PbAtBr$_{2}$ in C2/m by r²SCAN+rVV10 → average QTAIM charge of Pb 1.18 e, average QTAIM charge of At 0.03 e, average QTAIM charge of Br -0.60 e
C$_{12}$H$_{5}$Cl$_{2}$F$_{4}$Hg$_{2}$NO$_{2}$ in P2$_{1}$ by r²SCAN+rVV10 → C 2p orbital occupancy per atom 2.7, C 2p-band center vs. VBM (occupied states) -4.54 eV, O 2p orbital occupancy per atom 4.4, O 2p-band center vs. VBM (occupied states) -3.23 eV, Cl 3p orbital occupancy per atom 5.6, Cl 3p-band center vs. VBM (occupied states) -1.64 eV
yttrium magnesium selenide Y$_{4}$MgSe$_{7}$ in Cm by r²SCAN+rVV10 → second-order elastic constant C$_{46}$ 0.1 GPa
YAuO in P4/nmm by DFT (r2SCAN) → volume-normalised absorption cross-section of a small spherical particle in water over 400–700 nm 19 μm²/μm³, volume-normalised absorption cross-section of a small spherical particle in water over 700–1350 nm 3.2 μm²/μm³
TlGaCl4 in P21/m by r²SCAN+rVV10 → mean Bader atomic volume of thallium 31.1 Å³, mean Bader atomic volume of gallium 10.9 Å³, mean Bader atomic volume of chlorine 32.8 Å³
gadolinium gold silicide GdAu$_{2}$Si$_{2}$ in I4/mmm by DFT (r2SCAN) → color coordinate L* 77, redness (a*) -1, b* 2, CIELAB chroma C* 2
C$_{3}$H$_{13}$CaO$_{11}$P in P2$_{1}$ by r²SCAN+rVV10 → bulk modulus K 33 GPa
intermetallic La$_{4}$Zn$_{3}$In$_{5}$ in Pm by DFT (r2SCAN) → bare plasma frequency ω$_{pl}$ 2.00 eV, square root of the mean-square Fermi velocity 2.86 ×10⁵ m/s, resistivity–mean free path product (ρλ) 39.5 ×10⁻¹⁶ Ω m², lowest plasma frequency ω$_{p}$ 1.47 eV, maximum Drude plasma frequency 2.31 eV, ρλ along the most favorable axis 32.1 ×10⁻¹⁶ Ω m²
GdZnSbO in P4/nmm by DFT (r2SCAN) → atomic volume 20 Å^3/atom
Cu$_{5}$(SeO$_{3}$)$_{4}$Cl$_{2}$ in P2$_{1}$/c by DFT (r2SCAN) → band gap pressure coefficient -27.0 meV/GPa, theoretical volume deformation potential of the band gap a$_{V}$ 0.94 eV, theoretical change in the smallest direct energy gap per unit volumetric strain 0.94 eV, log-log slope of magnetic moment versus volume 0.03, B 35.0 GPa
intermetallic YZr$_{2}$Ir$_{2}$In$_{3}$ in Amm2 by DFT (r2SCAN) → color coordinate L* 79, redness (a*) -1, b* 3, CIELAB chroma C* 3
intermetallic Mg$_{4}$AgAu in C2/m by DFT (r2SCAN) → Re(ε) at 633 nm -21, imaginary permittivity ε″ at 633 nm 23
gallium titanium sulfide GaTi$_{5}$S$_{8}$ in Cm by hybrid DFT (HSE06) → maximum absolute local magnetic moment on Ti (atomic-sphere integration) 0.69 μB
Ag$_{2}$MnFe$_{2}$(PO$_{4}$)$_{3}$ in C2/c by r²SCAN+U → Ag 4d orbital occupancy per atom 9.9, Ag 4d-band center vs. VBM (occupied states) -2.04 eV, Mn 3d orbital occupancy per atom 5.2, Mn 3d-band center vs. VBM (occupied states) -2.74 eV, Fe 3d orbital occupancy per atom 5.9, Fe 3d-band center vs. VBM (occupied states) -5.52 eV
calcium palladium germanide Ca$_{2}$PdGe in Amm2 by DFT (r2SCAN) → wavelength of the dip in R(λ) 450 nm, reflectance at the dip 41 %
intermetallic VMnPd$_{2}$ in P4/mmm by DFT (r2SCAN) → atomic volume 15 Å^3/atom